First-principles data

| formula | space group | system | functional | remark | result |
|---|---|---|---|---|---|
| vanadium iron arsenide (VFeAs2) | No. 26 | - | MACE-MPA-0 (machine-learned potential) | - | incompressibility 126 GPa |
| ordered TiSi0.5Ge0.5 | No. 12 | (100) biaxial strain, ε = +1% | DFT (r2SCAN) | - | lattice parameter a 8.362 Å; b-axis lattice constant 3.685 Å; unit cell dimension c 9.007 Å; ρ 5.289 g cm⁻³; mean nearest-neighbour distance 2.616 Å; shortest Ge–neighbor distance in the first coordination shell 2.623 Å |
| TlRbLi2TeSe | No. 6 | (001) biaxial strain, ε = +1.5% | DFT (PBEsol) | - | distance from Te to its farthest first-shell neighbor 2.896 Å; strain along the (001) plane normal -0.749 % |
| tungsten silver selenide (W6AgSe8) | No. 148 | with the lattice vectors of Cr6AgSe8 | DFT (PBEsol) | - | density of electronic states g(E) within roughly 0.4 eV on either side of the Fermi level 0.462 states/eV per atom; modulus of rigidity (Hill average) 44.64 GPa; Hill-averaged Young's modulus 123.6 GPa; single-crystal elastic constant C11 216.3 GPa; single-crystal elastic constant C12 124.4 GPa; single-crystal elastic constant C13 152.2 GPa |
| NbRuMo4 intermetallic | No. 65 | - | DFT (PBEsol) | - | min. optical phonon freq. at Γ (imag. as negative) 120.0 1/cm |
| ordered Sr0.5Ca0.5AuSn | No. 164 | - | hybrid DFT (HSE06) | - | density of electronic states g(E) within roughly 0.2 eV on either side of the Fermi level 0.255 states/eV per atom |
| FePd8Cu2 | C2/m | - | DFT (r2SCAN) | - | magnetic moment 0.51 Bohr magnetons per atom |
| ordered Cs2Zn0.5Cd0.5SbH | No. 6 | +1% uniaxial deformation along [001], cell otherwise fixed | DFT (PBEsol) | - | calculated lowest direct band-gap energy E_dir 1.274 eV |
| Ti4CdAu intermetallic | No. 59 | - | DFT (r2SCAN) | doubtful: it relaxed to a cell whose proportions differ from the given one's by over 8% | density of electronic states g(E) within roughly 0.4 eV on either side of the Fermi level 0.883 states/eV per atom; modulus of rigidity (Hill average) 38.49 GPa; Hill-averaged Young's modulus 104.8 GPa; VRH Poisson's ratio 0.362; aggregate compressional wave velocity V_P 4.741 km/s; polycrystalline transverse sound velocity 2.206 km/s |
| TaW6Al intermetallic | No. 123 | - | hybrid DFT (HSE06) | doubtful: it includes the strain energy of another functional's geometry | formation enthalpy 0.06 eV per atom |
| Hf6Co4Cu5Au intermetallic | No. 38 | -2.4% strain applied along the [001] axis | r2SCAN+rVV10 | - | density of electronic states g(E) within roughly 0.4 eV on either side of the Fermi level 0.701 states/eV per atom; total energy per atom referenced to zero strain 4.273 meV/atom; stress along the uniaxial loading direction (positive for tension) -3.403 GPa |
| SiAsS3 | No. 12 | - | B3PW91 | - | threshold energy for strong absorption (10 per micrometer) 3.214 eV; reflectivity R(λ = 589 nm) 25.50 %; real refractive index (589 nm) 3.040; Im(ñ) at 589 nm 0.000; real refractive index (193 nm) 1.378; Im(ñ) at 193 nm 1.756 |